Calculated properties

the transition state of the gas-phase ligand exchange Co(EtCp)2 + AlH3 → CoH(EtCp) + AlH2(EtCp), doublet path, step 2 of 2 | ωB97X-D3(BJ) | fragment spin population of reactant 1: 0.92